DFT results

## tetragonal NbRu₂Au intermetallic in P4/mmm
r2SCAN results
remark: metallic, and in good metals electrons carry most of the heat
bulk over shear modulus: 1.80
longitudinal sound speed: 5.84 km/s
transverse sound speed: 3.30 km/s
mean sound speed: 3.67 km/s
Debye temperature: 442 K
minimum lattice thermal conductivity: 1.1 W/(m K)

## orthorhombic ZrPdGa₂ intermetallic in Pnma
r2SCAN results
colour CIELAB (L*): 80
colour CIELAB (a*): 0.00
colour CIELAB (b*): 4
colour CIELAB (C*): 4

## triclinic C₁₅H₁₃N₃O₅ in P-1
r2SCAN+rVV10 results
electron density of states mass: 10 m_e
effective density of conduction states at 300 K: 8.4e+20 per cm³
distance to the next conduction band: 0.01 eV
hole mass: 14 m_e
hole density of states mass: 9.6 m_e
effective density of valence states at 300 K: 7.5e+20 per cm³

## monoclinic YSbO₄ in P2₁/c
r2SCAN results
remark: elastically unstable
elastic constant (C44): 104 GPa
elastic constant (C55): 70.7 GPa
elastic constant (C66): -12.7 GPa
elastic constant (C15): 19.3 GPa
elastic constant (C25): 21.9 GPa
elastic constant (C35): 0.9 GPa

## orthorhombic Ca₃Pd₂In₉ intermetallic in Immm
r2SCAN results
absorption of a small sphere in water (400 to 700 nm): 14 μm²/μm³
absorption of a small sphere in water (700 to 1350 nm): 4.0 μm²/μm³

## rhombohedral Rb₄CeNp₃S₈ (rubidium cerium neptunium sulfide) in R-3m
r2SCAN+rVV10 results
net moment: 0.81 μB/atom

## BaMnV2O8 in P-3
r2SCAN+U results
quadrupole coupling size (Mn): 6.59 MHz
highest NQR line (Mn): 1.98 MHz
field gradient Vzz (V): 1.22 ×10²¹ V/m²
field gradient's asymmetry (V): 0.00
quadrupole coupling size (V): 1.54 MHz
highest NQR line (V): 0.329 MHz

## orthorhombic LiCuPu₂O₈ (lithium copper plutonium oxide) in Cmmm
r2SCAN results
net moment: 0.00 μB/atom

## hexagonal Ti₁₀In₃Sb₃ (titanium indium antimonide) in P-62m
r2SCAN results
mean Bader basin volume (Ti): 13.5 Å³
mean Bader basin volume (In): 26.5 Å³
mean Bader basin volume (Sb): 29.1 Å³

## cubic ZrPtAgIn intermetallic in F-43m
HSE06 results
computed band gap: 0.00 eV

## Tm3Rh4Ge13 in Pm-3n
r2SCAN results
nearest neighbours (Rh–Ge): 2.47 Å
nearest neighbours (Ge–Ge): 2.61 Å
nearest neighbours (Tm–Ge): 3.09 Å

## tetragonal TaNb₄Ga₃ intermetallic in I4/mcm
r2SCAN results
mean interband ε2 from 800 to 2500 nm: 38